Simulation summary

crystal & symmetry & system & theory & result \\
\hline
IIn & No. 63 & - & DFT (PBEsol) & hole effective mass m_h* harmonically averaged over directions 0.190 m0 \\
Heusler Co2SnV & - & - & rSCAN & calculated band gap 0.00 eV \\
CoI2 & - & sheet, bilayer, one layer rotated by 180°, I directly above I & hybrid DFT (HSE06) & largest on-site spin moment 1.357 μ_B \\
FeCoPt4Ni2 & Pmmm & 1 + 1 superlattice & DFT-LDA & magnetic moment per atom 0.81 Bohr magnetons per atom \\
WRu2Co & P-6m2 & - & MACE-MPA-0 (machine-learned potential) & elastic stiffness c44 94.03 GPa; Γ-point frequency of the computational cell's topmost phonon branch 200.3 1/cm \\
BInSb2 & No. 115 & - & DFT (r2SCAN) & formation energy 0.31 eV atom⁻¹ \\
GaNb6Sb & No. 200 & superlattice with 1/1 periodicity & PET-OMAD-S (machine-learned potential) & volume 17.4 Å^3/atom \\
AuCuPd & No. 10 & superlattice with 1/1 periodicity & PET-OMat-S (machine-learned potential) & Hill-averaged shear modulus G_H 34.17 GPa; aggregate Young's modulus Y (VRH) 95.09 GPa \\